rev-vdW-DF2 run on β-Si3N4(0001) surface terminated with 6.0 NH2 and 6.0 NH per nm², band of the Mo-N stretch of N bonded to two C and Mo (mixed with the skeletal bend at Mo bonded to four N; the higher in wavenumber of 2 such; one mode per cell) at the reacting site after the step N-H* + Mo(NtBu)2(NMe2)2 → N-Mo(NtBu)2(NMe2)* + HNMe2, 1.5 nm² per periodic cell (remark: such values missed their lab check in r2SCAN+rVV10; the product may have lower forms) finished: harmonic vibrational wavenumber ν̃ = 565 1/cm
r²SCAN+rVV10//rev-vdW-DF2 run on reaction Ru(cymene)(chd)* → Ru(chd)* + cymene* on Ru(10-15) precovered with 5.9 CO per nm², 1.69 nm² cell, chd: 1,3-cyclohexadiene, cymene: p-cymene (remark: the same calculation in rev-vdW-DF2 missed its lab check on clean surfaces' barriers; an adsorbate's ring lies on the surface, and has nearly left its metal; the barrier may be too high, as the path starts above the reactants' lowest state; only an estimate, as no saddle converged) finished: intrinsic activation energy of the surface step, from the adsorbed reactant = 1.48 eV
r2SCAN run on a-In–Ga–Zn–O with cation ratio In:Ga:Zn = 2:1:3, Zn atom (bonded to 4 O; 3.56 Å from the defect) at an O vacancy holding one H (charge -1; as H on metal; the missing O was bonded to 2 In and 2 Zn; nearest metals In at 1.4 Å, In at 2.3 Å, Zn at 2.4 Å, Zn at 3.1 Å and Zn at 3.1 Å) (remark: such values missed their lab check; a learned potential made the glass; it may ionize in a larger cell; metals trap two of the electrons, and in HSE06 such forms are almost never as stable as charge +1; the sign means little, as η is near 1) finished: C_Q (e²qQ/h) of ⁶⁷Zn = 21.1 MHz, EFG asymmetry parameter η = 0.90
r2SCAN run on SiO2/Si0.75Ge0.25(001) strained to Si, Si dangling bond (backed by two Si and one Ge, a centre of the Pb family) with added S near the interface, located in Si0.75Ge0.25, interface 1 at a distance of 0.9 Å (remark: one site in one model; the site was built around H, so may be tight; a lower structure may be missing; not checked against measurements) finished: sulfur binding energy (positive when bound, relative to the free atom) for a charge-conserving reaction at q = 0 = 3.55 eV, sulfur binding energy (positive when bound, relative to the free atom) for a charge-conserving reaction at q = -1 = 3.96 eV, E_bind(S) (relative to the isolated atom, ε_F at the VBM of Si0.75Ge0.25, positive if exothermic) = 3.62 eV, E_bind(S) (isolated-atom reference, exothermic positive, E_F at midgap of Si0.75Ge0.25) = 3.91 eV, BE w.r.t. free S atom (positive = bound, E_F at Si0.75Ge0.25 CB edge) = 3.96 eV
PBEsol on r²SCAN geometries run on SiO2, recoiling Si atom, α-quartz structure, bonded to 4 O, 180-atom cell at 0 K, kicked about 3° off [0001], 42° from pointing at a bonded neighbour, on a line that passes 0.9 Å from the O atom 4.3 Å ahead, one trajectory after a recoil of 46.9 eV (remark: not checked against measurements) finished: highest potential energy of any trajectory frame, referenced to the ideal crystal = 32.78 eV
HISS run on V_N near the Si2N2O/Si(001) interface, 2.4 Å from interface 1 in a-Si2N2O, coordinated by 3 Si (remark: one site in one model; shallow levels aren't counted; the defect moves or rebonds away from this site) finished: stable charge state throughout the Si band gap = 1 e
HSE06 run on an O vacancy near the interface of amorphous SiO2 on β-Ga2O3(-201), 5.8 Å into the amorphous SiO2 from interface 2, at a site bonded to 2 Si (remark: one site in one model; a metastable level; not converged with the cell's size; this method missed its lab check) finished: (+2/+1) defect level above E_V of β-Ga2O3 = 3.54 eV, transition level below conduction band of β-Ga2O3 (+2/+1) = 0.65 eV, Fermi level above the amorphous SiO2 VBM at which charge states +2 and +1 have equal formation energy = 4.07 eV, depth of the (+2/+1) defect level below the conduction band edge of amorphous SiO2 = 3.40 eV, (+1/0) defect level above E_V of β-Ga2O3 = 1.80 eV, transition level below conduction band of β-Ga2O3 (+1/0) = 2.39 eV
DD-PBE0 on HSE06 geometries run on h-BN, (C_{N}–C_{N}) defect complex, at the measured lattice, charge +1, spin 1/2, about C2v symmetry, nucleus: B with 3 N at 1.44 Å, 3.9 Å from the atom with the most spin finished: isotropic hyperfine parameter a for ¹¹B = -4.13 MHz, axial part b of the boron-11 hyperfine tensor (where A∥ = a + 2b) = 0.79 MHz, boron-11 quadrupole coupling constant (QCC) = 3.78 MHz, N↑ − N↓ in the atom's Voronoi cell = -0.002 electrons
r2SCAN run on incorporated water (one molecule, as H2O or two hydroxyls) in amorphous In-Ga-Zn-O with [In]:[Ga]:[Zn] = 1:4:1, mean over near-void sites (remark: a learned potential made the glass; not checked against measurements, and a related check on crystals missed) finished: reaction energy for dissociation of the molecule into two hydroxyls = -0.27 eV
PBEsol run on otherwise H-covered Si(001)-2×1, band of the antisymmetric Ge-H stretch of GeH2 bonded to two Ge (one mode per cell) at the reacting site after the step Ge2H6(g) → Ge2H5* + H* (at the two atoms of one dimer (bare Si and bare Ge)), 2.4 nm² cell (remark: the product may have lower forms) finished: harmonic vibrational wavenumber ν̃ = 2065 1/cm
r²SCAN+rVV10 run on model 2 of the a-HfO2/a-SiO2 interface with a nearby oxygen vacancy, 1.2 Å into the amorphous SiO2 from interface 1, total charge 0, reaction: Si-Si + HF → Si-F + H-Si (remark: one path at one site in one model; an end point may not be fully relaxed; may include a change elsewhere in the stack; the products have a lower arrangement; not checked against measurements) finished: E_a,rev = 2.00 eV
HSE06 run on rutile GeO2, Sc_{Ge} defect, spin-polarized, total moment 1 μB at charge state 0 and 0 μB at charge state -1 finished: generalised configuration coordinate offset ΔQ between the 0 and -1 charge states = 2.07 amu^½ Å, maximum atomic displacement between charge states 0 and -1 = 0.15 angstrom
HISS run on Ge dangling bond (backed by two Ge and one Si) with added SH near the interface of SiO2 on relaxed Si0.25Ge0.75(001), located in Si0.25Ge0.75, interface 2 at a distance of 0.5 Å (remark: one site in one model; the site was built around H, so may be tight; a lower structure may be missing; its depth differs with its charge; not checked against measurements) finished: dissociation energy into the defect plus a free SH radical (positive if bound), charge 0 conserved = 2.43 eV, binding energy (bound if positive) w.r.t. the free SH radical, p-type limit with E_F at the VBM of Si0.25Ge0.75 = 2.43 eV, ΔE_b (positive if bound) vs. free •SH, E_F = (E_VBM + E_CBM)/2 of Si0.25Ge0.75 = 2.17 eV, SH dissociation energy to the free SH radical, Fermi level at the conduction-band edge of Si0.25Ge0.75 = 1.62 eV
rev-vdW-DF2 run on NH* on Ir(100), slab cell with a surface area of 1.19 nm² (remark: the surface itself rearranges; lies above a mixture of thinner and denser layers in rev-vdW-DF2) finished: work function at an adsorbate density of 9.2 nm⁻² = 2.99 eV, average QTAIM (Bader) charge per adsorbate at 9.2 nm⁻² = -0.58 e
LDA run on anatase TiO2 with 2 Y for Ti and 1 O vacancy in 24 formula units, lowest arrangement found, stress-free, space group Pm, the ideal anatase cell's axes a ≤ b, single domain at 0 K and fixed strain (remark: the same calculation in r2SCAN+rVV10 missed its lab check) finished: large-signal permittivity along b over ±1 MV/cm = 76.9, change in b-axis polarization from 0 to 1 MV/cm, for the stiffer sign of the field = 5.78 μC/cm2, energy storage density at 1 MV/cm along b, in the stiffer direction = 2.43 J/cm³, b-axis polarisation at 1 MV/cm relative to zero field (softer sense) = 7.67 μC/cm2, W_st (1 MV/cm, E ∥ b, softer sense) = 2.47 J/cm³
r2SCAN run on amorphous indium gallium oxide with an atomic In:Ga ratio of 1:5, In atom (bonded to 6 O; to 5 O without the defect; 3.28 Å from the defect) at an O vacancy holding one H (charge +1; as H on metal; the missing O was bonded to 1 In and 2 Ga; nearest metals Ga at 1.7 Å, In at 2.1 Å, Ga at 2.3 Å, Ga at 3.2 Å and Ga at 3.4 Å) (remark: such values missed their lab check, which had only other elements; a learned potential made the glass) finished: ¹¹⁵In NMR quadrupolar coupling parameter C_Q = 150 MHz, EFG asymmetry parameter η = 0.80
PBEsol on HSE06 geometries run on C (space group Fd-3m), Be on C's site next to Be on C's site, charge +1, spin 1/2, about Cs symmetry, nucleus: Be with 3 C at 1.80 to 1.86 Å and 1 Be at 1.84 Å, part of the defect, 1.8 Å from the atom with the most spin finished: isotropic ⁹Be HFCC a_iso = 3.26 MHz, ⁹Be anisotropic hyperfine parameter b (A∥ = a + 2b) = -1.71 MHz, ⁹Be quadrupole coupling constant = 0.31 MHz, N↑ − N↓ in the atom's Voronoi cell = 0.063 electrons
harmonic transition-state theory on optB88-vdW//rev-vdW-DF2 run on the reaction SiH2I2* → SiH2I* + I* on Si-terminated NiSi2(111) precovered with 8.7 Cl per nm², 1.15 nm² cell (remark: the same calculation in rev-vdW-DF2 missed its lab check on clean surfaces' barriers; the surface itself rearranges; the layer rearranges into a higher form than its reference, and a lower one may exist; an adsorbed state may be short-lived; the barrier may be too high, as the path starts above the reactants' lowest state) finished: log₁₀(k_−1/s⁻¹), reverse step, per site with θ = 1 for each reacting adsorbate, T = 300 °C = 3.1
rev-vdW-DF2 run on loss of one H atom from adsorbed AlH2F to the Al/Ru-terminated RuAl(110) surface, leaving AlHF* and H* (remark: this method puts whole depositions too far uphill) finished: reaction energy E_rxn, non-interacting separate adsorbates = 0.04 eV
RPBE//r²SCAN+rVV10 run on initially clean α-Al2O3(0001) after 1:2 replacement of oxygen by chlorine (2.9 O nm⁻² replaced), 1.37 nm² slab cell (remark: a rebuilt layer, which a real surface needn't reach) finished: shift of the vacuum level from the unmodified surface, relative to the potential deep in the slab = 2.05 eV
TASK on r²SCAN geometries run on O-substituted GaP (F-43m, 1.56% O occupancy on the P site, 3.9×10²⁰ cm⁻³), neutral dopants arranged periodically, fixed undoped r2SCAN cell, without spin-orbit interaction (remark: not checked against measurements) finished: conduction electron group velocity as a fraction of the undoped band's at the filling level for one electron per dopant atom, corrected for folding by the dopant superlattice = 0.88, conduction-band spectral weight after unfolding, at the energy one electron per impurity atom would reach = 90 %, O contribution to the conduction band at the energy reached by filling it with one electron per dopant = 1.0 %, conduction-band character from the original atom on the dopant site before substitution, at the one-electron-per-dopant Fermi level = 0.6 %
ωB97M-V//ωB97X-D3(BJ) run on gas-phase reaction of Ta(N(CH3)2)5 with OH to form Ta(CH3NCH2)(N(CH3)2)4 and H2O (remark: this method missed its lab check on transition metals' reaction enthalpies) finished: H(products) − H(reactants) at 298 K = -124.8 kJ/mol, Gibbs free energy of reaction at 100 °C and 1 bar = -132.5 kJ/mol, Gibbs free energy of reaction at 200 °C and 1 bar = -134.7 kJ/mol, Gibbs free energy of reaction at 300 °C and 1 bar = -137.1 kJ/mol, Gibbs free energy of reaction at 400 °C and 1 bar = -139.4 kJ/mol
r2SCAN run on interstitial chlorine in amorphous indium gallium zinc oxide (In:Ga:Zn = 1:3:6), where at net charge -1 it sits as a chloride ion forming a 2.55 Å Cl–In bond plus 2.58 Å and 2.64 Å Cl–Zn bonds, electron chemical potential at the CBM, referred to (1/2)Cl2 (remark: a learned potential made the glass; not checked against measurements; one site in one model) finished: defect formation energy, q = -1 = -1.52 eV
rev-vdW-DF2 run on amorphous HfO2 surface with 6.7 OH groups per nm², band of the rock of CH3 bonded to Si (the highest in wavenumber of 3 such; 3 modes per cell) at the reacting site after the step O-H* + SiMe3(NMe2) → O-SiMe3* + HNMe2, 1.2 nm² per periodic cell (remark: not checked against measurements; one small patch, and a learned potential made the glass; the product may have lower forms) finished: surface-normal component of the infrared intensity per cell = 31 km/mol